compound & case & theory & Pt-P distance (center to ligand) [Å] & P-Pt-P angle [degrees] \\
\hline
gaseous Pt(PF3)3 & name: tris(trifluorophosphine)platinum & ωB97X-D3(BJ) & 2.216 & 120 \\
gaseous Pt(PF3)2⁻ & doublet, anion of: bis(trifluorophosphine)platinum & ωB97X-D3(BJ) & 2.146 & 146 \\